DFT results

According to DFT (r2SCAN), Rh8ZnGeSi2 in Pm has a volume of 13.4 Å³ per atom.